Calculated properties

orthorhombic Rb2AuBi (No. 63) by PET-OMat-S (machine-learned potential) -> bulk elastic modulus 14 GPa
trigonal HgSnS(11-20) (No. 156), 9.9 Å slab by DFT (LDA) -> ionization potential (IP) 5.0 eV
tetragonal AuAg5Te8 (No. 82), neutral C_i, 28-atom supercell, referenced to the pure elements by DFT (LDA) (remark: doubtful: it includes the strain energy of another functional's geometry) -> E_f 3.7 eV
monoclinic Ga6PSb5 (No. 6) by DFT (r2SCAN) -> unit-cell edge length a 7.377 Å, lattice parameter b 4.259 Å, unit-cell edge length c 10.42 Å